DFT results

1. single Cu adatom on Au-substituted Ru(0001) (Au in 1/4 of the top layer): r²SCAN+rVV10 (remark: not checked against measurements; the slab's magnetism may be an artefact; the added element's arrangement is assumed) hopping diffusion barrier in the easiest direction 0.358 eV
2. isolated Ru adatom on Cu(110): RPBE (remark: the same calculation in r2SCAN+rVV10 missed its lab check on barriers; the adatom is metastable, as it's lower once it enters or rearranges the surface) hopping diffusion barrier in the easiest direction 0.397 eV, hopping diffusion barrier in the second easiest direction 1.752 eV, barrier for exchange with a surface atom 0.301 eV
3. isolated N adatom on Mo(110): RPBE (remark: the same calculation in r2SCAN+rVV10 missed its lab check on barriers) hopping diffusion barrier in the easiest direction 0.679 eV
4. single Ru adatom on Ir-substituted Co(0001) (Ir in 1/4 of the top layer): RPBE (remark: not checked against measurements; the added element's arrangement is assumed) hopping diffusion barrier in the easiest direction 0.337 eV